* (0001)-oriented β-Si₃N₄ with surface concentrations of 6.0 × 10¹⁴ NH₂/cm² and 6.0 × 10¹⁴ NH/cm², N atom (in C4H12N2Sb; bonded to 2 C and Sb; one of 2 alike) of the adsorbed product of the step N-H* + Sb(NMe2)3 → N-Sb(NMe2)2* + HNMe2, θ = 0.67 nm⁻²: HSE06 ΔSCF on r²SCAN+rVV10 geometries (remark: its lab check passed, but had no case like this; the product may have lower forms; less sure, as electrons probably drifted into a level that the hole pulls down) N 1s binding energy (referenced to the vacuum level of the adsorbate-free surface, calibrated to one measured line) 402.25 eV, N 1s binding energy shift relative to the substrate peak 1.81 eV